First-principles data

arsenic diffusion via Si⁰–Si²⁺–O in Si(111)/SiO2 interface model A (entry 8, d(Si–Si) = 2.41 Å, ∠Si–O–Si = 130°) was studied in HSE06 (VASP, on relaxed structures), where its formation energy relative to the atom in crystalline Si equals 1.57 eV and its energy change in the hop equals 1.19 eV.
Within PET-MAD (a learned potential), N hopping along Si⁰-Si²⁺-O at a Si(111)/SiO2 interface, model A (entry 8: Si-Si 2.41 Å, Si-O-Si 130°) at -7.0% strain is found to have a formation energy relative to the atom in crystalline Si of -2.10 eV and an energy change in the hop of 5.03 eV.
Within PET-MAD (a learned potential), the elementary silicon diffusion step at -0.1% strain across the O–Ge–O unit, with Si(IV) replaced by Ge, at the SiO2-on-Si(110) boundary (structural model A, around site 8, 129° and 153° Si–O–Si bridges) is found to have a formation energy relative to the atom in crystalline Si of 2.23 eV and an energy change in the hop of 0.0414 eV.
Within r2SCAN (VASP, relaxed), Sb hopping along Si⁴⁺-O-Si⁴⁺ in amorphous SiO2, model A (across 1: Si-O-Si 119°) is found to have a formation energy relative to the atom in crystalline Si of 3.17 eV and an energy change in the hop of -0.348 eV.
Si hopping along O-Si⁴⁺-O at a Si(110)/SiO2 interface, model A (around 8: Si-O-Si 129° and 153°) at -0.1% strain was studied in HSE06, where its formation energy relative to the atom in crystalline Si equals 3.76 eV, its energy change in the hop equals 0.0576 eV and its migration barrier equals 0.688 eV.
Within PET-MAD (a learned potential), B hopping along Si¹⁺-Si²⁺-O at a Si(110)/SiO2 interface, model A (entry 3: Si-Si 2.31 Å, Si-O-Si 128°) is found to have a formation energy relative to the atom in crystalline Si of 2.20 eV and a migration barrier of 0.805 eV.
Within PET-MAD (a learned potential), carbon diffusion via Si⁰-Si³⁺-O in Si(110)/SiO2 interface model H (entry 38, d(Si-Si) = 2.33 Å, ∠Si-O-Si = 137°) is found to have a formation energy relative to the atom in crystalline Si of 0.288 eV and an energy change in the hop of 4.46 eV.
iridium diffusion via Si⁰–Si²⁺–O in Si(001)/SiO2 interface model A (entry 10, d(Si–Si) = 2.37 Å, ∠Si–O–Si = 138°) was studied in PET-MAD (a learned potential), where its formation energy relative to the atom in crystalline Si equals 0.672 eV and its migration barrier equals 2.94 eV.
Ge hopping along O-Si⁴⁺-O in amorphous SiO2 with an oxygen vacancy (around 47: Si-O-Si 126° and 124°) at +4.0% strain was studied in PET-MAD (a learned potential), where its formation energy relative to the atom in crystalline Si equals 2.86 eV and its energy change in the hop equals 1.57 eV.
Within PET-MAD (a learned potential), Si hopping along C(for Si²⁺)-O-Si⁴⁺ at a Si(001)/SiO2 interface, model A (across 17: Si-O-Si 144°) is found to have a formation energy relative to the atom in crystalline Si of -0.247 eV and an energy change in the hop of 2.21 eV.
Within r2SCAN (VASP, on a learned potential's structure), Te migration along As–Si⁴⁺–CH2 (As and CH2 each substituting for O) in amorphous SiO2 (model E, around site 31, Si–O–Si angles 120° and 120°) is found to have a formation energy relative to the atom in crystalline Si of -2.15 eV and a migration barrier of 3.91 eV.
lead diffusing via Si⁰–Si³⁺–O at the SiO2/Si(001) interface strained by +3.0% (model A, entry 37: d(Si–Si) = 2.33 Å, ∠Si–O–Si = 143°) was studied in PET-MAD (a learned potential), where its formation energy relative to the atom in crystalline Si equals 2.41 eV and its energy change in the hop equals 1.56 eV.